Formula & Symmetry & System & Functional & Remark & Result & experimental value \\
\hline
cubic GaRhRuZr & F-43m & - & HSEsol & - & average volume per atom 14.9 Å³ per atom & - \\
rhombohedral ordered ZnS0.4Se0.2Te0.4 & R3m & - & r2SCAN & - & formation energy -0.73 eV atom⁻¹ & - \\
rhombohedral CaLa2O6Ti & R-3 & - & HSE06 & without LO-TO splitting & highest optical phonon frequency at Γ 703 cm-1 & - \\
trigonal CN3Nb4 & P-3m1 & - & r2SCAN-L & - & formation energy -1.12 eV atom⁻¹ & - \\
tetragonal Br5Cs2ITi & I4mm & -1% (110) biaxial strain & PBEsol & without LO-TO splitting & highest optical phonon frequency at Γ 254 cm-1 & - \\
scheelite-type yttrium vanadate & I41/a & -3% (100) biaxial strain & DD-RSH-CAM & - & theoretical Eg^dir 5.629 eV & unstrained YVO4 (I41/amd): optical gap = 4.0 eV (approximate absorption edge) \\
monoclinic ordered GeS1.75Te0.25 & Pm & using the Hf4S7Te cell parameters & r2SCAN+D3(BJ) & - & mean nearest-neighbour distance 2.493 Å; mean distance between the Ge site and its first-shell neighbors 2.501 Å & - \\
GeSn3 & Cmme & - & HSE06 & - & theoretical E_gap 0.00 eV & - \\
rhombohedral AgCl6Na2Sc & R-3 & - & PBEsol & - & aggregate shear-wave velocity VS 1.772 km s⁻¹; elastic-constant Debye temperature TD 206.7 K & - \\
hexagonal BiSbSc2 & P63/mmc & - & r2SCAN & - & average DOS within approximately ±0.2 eV of the Fermi level 0.185 states/eV per atom & - \\
tetragonal MgO3Zn2 & I-4m2 & at a pressure of 8 GPa & rigid-ion Morse (force field) & - & average volume per atom 11.2 Å³ per atom & - \\
monoclinic ordered As2Se1.5Te1.5 & Cm & -1% (100) biaxial strain & PET-OMAD-S+D3(BJ) (machine-learned potential) & - & strain energy 1.255 meV atom⁻¹; direction-averaged in-plane stress σip (positive for tension) -0.823 GPa & - \\
tetragonal Cu2Mo & I4/mmm & - & PET-OMat-S (machine-learned potential) & without LO-TO splitting & highest optical phonon frequency at Γ 220 cm-1 & - \\
tetragonal Pb3Si5 & I-42m & - & LDA & - & average DOS within approximately ±0.2 eV of the Fermi level 0.050 states/eV per atom; Hill shear modulus 34.44 GPa; VRH-averaged elastic modulus E 86.29 GPa; elastic stiffness constant C11 90.77 GPa; elastic stiffness constant C12 41.40 GPa; elastic stiffness constant C13 42.28 GPa & - \\
cubic AgAlI6Rb2 & Fm-3m & - & mTASK & - & me* 0.20 m_e & - \\
rhombohedral AuIrS2 & R-3m & - & r2SCAN & - & mh* (harmonic average over directions) 0.597 m_e & - \\
AlGa3P2Sb2 & C2 & -3% biaxial strain in the (100) plane, other dimensions held & PBEsol & doubtful & static relative permittivity 14.2 & - \\
orthorhombic Nb4Ni & Fmmm & - & PET-OMat-S (machine-learned potential) & - & Hill shear modulus 47.09 GPa; VRH-averaged elastic modulus E 129.6 GPa; ν (Hill average) 0.377; longitudinal wave velocity of the polycrystalline aggregate 5.290 km s⁻¹; aggregate shear-wave velocity VS 2.354 km s⁻¹; elastic-constant Debye temperature TD 308.6 K & - \\
trigonal AsB3PSb & P3m1 & -0.75% (0001) biaxial strain & r2SCAN & - & strain energy 1.839 meV atom⁻¹; direction-averaged in-plane stress σip (positive for tension) -2.661 GPa & - \\
trigonal InNi2PdSb & P3m1 & at a pressure of 7.5 GPa & r2SCAN+rVV10 & - & average DOS within approximately ±0.2 eV of the Fermi level 0.473 states/eV per atom & - \\
trigonal AsB4N2P & P3m1 & under +2.25% shear between [11-20] and [0001] & PBEsol & - & minimum optical phonon frequency ω_min at the Γ point (imaginary modes negative) 125.9 cm-1 & - \\
trigonal ordered Sn0.25Ge0.625Si0.125 & P3m1 & uniaxial [0001] strain of +1.5% & HISS & - & average volume per atom 25.2 Å³ per atom & - \\
hexagonal rubidium dibromoiodate (RbIBr2) & P63/mmc & - & HISS & - & theoretical Eg^dir 3.582 eV; mh* (harmonic average over directions) 2.041 m_e; elastic stiffness constant C11 8.12 GPa; elastic stiffness constant C12 5.37 GPa; elastic stiffness constant C13 6.87 GPa; elastic stiffness constant C33 15.68 GPa & - \\
tetragonal Al2Se4Te & I4/m & - & evGW0@r2SCAN & - & theoretical E_gap 2.70 eV & - \\